{"formula": "monoclinic FePd (iron palladium)", "sg": "P2_1/m, no. 11", "case": "(102) surface", "xc": "DFT-r2SCAN", "WF [eV]": 4.61}